Simulation summary

Mn3PbGe2 (space group P6/mmm) by PBEsol -> lowest optical phonon at the zone centre (negative if imaginary) 76.78 cm⁻¹
SbNO2F6 (space group Cmmm) by PET-OMat-S+D3(BJ) (machine-learned potential) -> volume 14.3 Å³/atom
C2H4O2SSe (space group Pc), -2% uniaxial strain along [010] by HSE06+D3 -> longest distance from O to its first shell of neighbours 1.432 Å
Mn-Ni-Pt-Pd compound Mn$_2$Ni$_4$PtPd (space group Pmmm) by r²SCAN -> magnetic moment 1.37 μB/atom
Au4CoGa (space group Cmmm) by PBEsol -> magnetic moment 0.22 μB/atom
Au2AgCo2Zn2 (space group C2/m) by r²SCAN -> mean distance from the Co site to its 13 nearest neighbours 2.704 Å
Ti$_2$FeRuCo$_2$Al$_2$ (space group P$\bar{4}$m2) by LDA -> density of states within about 0.2 eV of the Fermi level 0.141 states/eV per atom
zirconium molybdenum germanide Zr$_2$MoGe$_2$ (space group P4/mbm), in the Ti$_2$MoGe$_2$ lattice by PET-OMAD-S (machine-learned potential) -> bulk modulus 275 GPa
Au-In-Sn compound Au$_2$InSn (space group P4/mmm) by HSE06 (remark: without LO-TO splitting) -> highest zone-center phonon 186 cm-1
Mg2LaSmCu4 (space group P-6m2), -1% uniaxial strain along [0001] by PBEsol -> mean transverse strain 0.378 %
iron indium boride Fe$_3$In$_2$B$_2$ (space group Cmmm) by PBEsol -> formation energy -0.05 eV/atom
Al$_2$S$_3$ (dialuminum trisulfide) (space group Pna2$_1$) by r²SCAN -> median energy of the optical transitions 6.899 eV
Y-Mn-Al-Sn compound Y$_3$MnAl$_3$Sn$_2$ (space group P$\bar{6}$2m) by r²SCAN -> formation energy -0.59 eV/atom
Cu4Lu4Se7S (space group Imm2) by WC -> hole mass (harmonic mean over directions) 1.178 m_e
Rh-Ni-Cu-Al compound Rh$_2$NiCu$_2$Al$_5$ (space group Cm) by r²SCAN -> volume 14.0 Å³/atom
ordered Sc$_{0.25}$Al$_{0.75}$N (space group R3m), in the GaAl$_3$N$_4$ lattice by PET-OMat-S (machine-learned potential) -> shear modulus (Hill average) 77.23 GPa, Young's modulus (Hill average) 206.9 GPa, elastic constant C11 360.0 GPa, elastic constant C12 149.3 GPa, elastic constant C13 121.0 GPa, elastic constant C33 436.9 GPa
Ta-Mn-Ru compound Ta$_2$MnRu (space group P4/mmm) by r²SCAN -> magnetic moment 0.00 μB/atom
ordered PbZr$_{0.5}$Ti$_{0.5}$O$_3$ (space group Pmm2) by MACE-MPA-0 (machine-learned potential) (remark: doubtful: it relaxed to a cell whose proportions differ from the given one's by over 8%) -> volume 14.7 Å³/atom
Co-Pt-Pd-Ni compound Co$_4$PtPd$_2$Ni$_3$ (space group P4mm) by PBEsol -> elastic constant C13 189.1 GPa, elastic constant C33 284.2 GPa, elastic constant C44 135.3 GPa, largest spin moment on one atom 1.865 μB, Poisson's ratio (Hill average) 0.311, longitudinal speed of sound in a polycrystal 5.611 km/s
Ca$_2$SOCl$_2$ (space group C2) by LDA (remark: doubtful) -> hole mass (harmonic mean over directions) 1.553 m_e
W-Co-Pt compound WCo$_2$Pt (space group I$\bar{4}$m2), ferromagnetic (100) planes stacked antiferromagnetically by PBEsol -> magnetic moment 0.00 μB/atom
Ge2SeTe (space group Cm) by r²SCAN -> formation energy -0.10 eV/atom
barium lutetium silver sulfide BaLuAgS$_3$ (space group Cmcm), -1% isotropic strain within the (001) plane by PBEsol -> electron effective mass 0.63 m_e
PdS6Br2 (space group P-1) by rev-vdW-DF2 -> shear modulus (Hill average) 11.35 GPa, Young's modulus (Hill average) 28.93 GPa, Poisson's ratio (Hill average) 0.274, hole mass (harmonic mean over directions) 1.234 m_e
C$_2$H$_7$N$_3$O$_2$ (space group P$\bar{1}$), +2.4% isotropic strain within the (010) plane by r²SCAN -> hole mass (harmonic mean over directions) 4.283 m_e
Pt-Co-Ga compound Pt$_4$Co$_4$Ga (space group I4/mmm) by HSE06 -> computed band gap 0.00 eV
Mg2Sc2Ti (space group I4/mmm) by HSE06 (remark: doubtful: it includes the strain energy of another functional's geometry) -> formation energy -0.01 eV/atom
C$_{10}$H$_{10}$O$_2$S$_2$ (space group C2/c), +0.75% isotropic strain within the (010) plane by r2SCAN+D3(BJ) -> computed band gap 3.75 eV
YPt2NiGa4 (space group R-3m) by PBEsol -> volume 16.1 Å³/atom
Nb-Ga compound Nb$_3$Ga$_2$ (space group P4/mbm) by HSE03 -> computed band gap 0.00 eV
Sc2Ti2BiSb (space group Cmmm) by SG4 -> density of states within about 0.4 eV of the Fermi level 1.107 states/eV per atom, energy relative to the I4mm order 1.917 meV/atom
Al-Ni compound Al$_3$Ni$_4$ (space group I4/mmm) by PET-OMat-S (machine-learned potential) -> volume 12.2 Å³/atom